First-principles data

With r²SCAN+U+rVV10, we obtain for monoclinic BaHgMnCl4 [P2_1/m] a size of the spin moment per manganese atom with spin-orbit interaction included of 4.29 Bohr magnetons.
Calculations on CaInGe [P-62m] with r2SCAN yield a dNN(In–Ge) of 2.84 angstrom and a dNN(Ca–Ge) of 3.02 angstrom.
Calculations on Ca3La [P4/nmm] with r2SCAN yield a ρλ product along the least favorable axis of 34.0 ×10⁻¹⁶ Ω m².
With r2SCAN, we obtain for tetragonal Hf2FeAl [P4/mmm] a size of the spin moment per hafnium atom with spin-orbit interaction included of 0.20 Bohr magnetons and a size of the spin moment per iron atom with spin-orbit interaction included of 1.81 Bohr magnetons.
With r2SCAN, we obtain for tetragonal SrMgNi8Sn4 [I422] a minimum Ni–Ni interatomic distance of 2.45 angstrom, a dNN(Ni–Sn) of 2.53 angstrom, a dNN(Mg–Ni) of 2.93 angstrom and a dNN(Sr–Ni) of 3.07 angstrom.
With r²SCAN+U, we obtain for tetragonal Cs2TlVOF5 [I4mm] an effective mass of conduction electrons within the a–b plane of 11 m0 and a me*[001] of 40 m0.
Calculations on K2NiF4-type Rb2MgF4 [I4/mmm] with r2SCAN yield an effective mass of conduction electrons within the a–b plane of 0.51 m0 and a me*[001] of 0.55 m0.
Calculations on Ir-193 Moessbauer spectrometry of tetragonal Ti5IrZn2 [I4/mmm] with r2SCAN yield an Ir isomer shift relative to Ir metal of 1.90 mm/s.